According to r²SCAN+rVV10, corrected for spin-orbit coupling, iridium disulphide (space group Pnma) has a computed E_g (direct) of 0.74 eV. Measurements on it find an optical gap of 0.9 eV (orthorhombic, polycrystal, p-type).
According to PBE+D3, rocksalt rubidium bromide (space group Fm-3m) has a C33 of 34.8 GPa, a C44 of 3.6 GPa and a C66 of 3.6 GPa. Measurements on it find a C44 of 3.8 GPa (NaCl type, single crystal, 298 K).
At the RPBE level, cubic sodium monosulfide shows a ΔH_f of -1.0 eV per atom. As measured, Na2S (Fm-3m) has a formation enthalpy of -364.8 kJ/mol (298 K).
According to vdW-DF-cx, LaIn3 (space group Pm-3m) has a v_L of 3.60 km/s, a transverse sound velocity of 2.02 km/s and a Debye temperature θ_D of 225 K. As measured, it has a Debye temperature of 170 K (AuCu3 type, calorimetric, specific heat).